Task: estimate the DFT-r2SCAN result for monoclinic Li2Mg2TeO6 (space group C2/m).
Answer: E_form -2.16 eV atom⁻¹

Task: estimate the DFT-r2SCAN result for orthorhombic NaCaSb (space group Pnma).
Answer: E_form -0.96 eV atom⁻¹